DFT results

## KNaPrTaO$_{5}$ (space group P4/nmm)
DFT (r2SCAN) results
remark: 4f levels left out
dE_g/dP: 7.3 meV/GPa
calculated volumetric deformation potential of the energy gap: -0.59 eV
calculated V(∂E$_{g}$^dir/∂V): -0.60 eV
K: 80.3 GPa

## Cu$_{2}$Si (space group Immm)
DFT (r2SCAN) results
spectral reflectance R(λ) at 450 nm: 62 %
spectral reflectance R(λ) at 550 nm: 68 %
spectral reflectance R(λ) at 633 nm: 64 %
spectral reflectance R(λ) at 650 nm: 65 %